Computed values

At the r2SCAN meta-GGA level, KRb3Ni2O4 [Amm2] (remark: doubtful: it includes the strain energy of another functional's geometry) shows a Rb2NiO2–K2NiO2 mixing energy (I4/mmm endmembers as reference) of 6.228 meV per atom.
At the r2SCAN meta-GGA level, ordered K1.5Rb0.5NiO2 [Amm2, #38] (remark: doubtful: it includes the strain energy of another functional's geometry) shows a Rb2NiO2–K2NiO2 mixing energy (I4/mmm endmembers as reference) of 7.073 meV per atom.